Be3Mg (P-6m2) was studied in DFT (PBE), where its electronic density of states near the Fermi level (within about 0.4 eV) equals 0.156 states/eV per atom.